Within rev-vdW-DF2, atomic Cl adsorbed on Al/Co-terminated CoAl(110) precovered with 6.6 CH₃ per nm² (periodic surface cell of 0.91 square nanometres) is found to have a shortest bond from adsorbate Cl to surface Co of 2.31 Å and a shortest bond from adsorbate Cl to surface Al of 2.42 Å.
Within rev-vdW-DF2, atomic Cl adsorbed on Co/Si-terminated CoSi(100) precovered with 1.3 iPr-amd per nm² (1.56 nm² cell, iPr-amd: N,N'-diisopropylacetamidinate) is found to have a shortest bond from adsorbate Cl to surface Co of 2.30 Å and a shortest bond from adsorbate Cl to surface Si of 2.47 Å.